DFT results

* polar Pca2₁ HfO₂ containing Eu on 12.5% of cation sites together with compensating O-site vacancies on 3.12% of O sites, zero external stress, random alloy modelled by one Hf₂₈Eu₄O₆₂ SQS: r2SCAN+rVV10 mean bond length of Eu 2.329 Å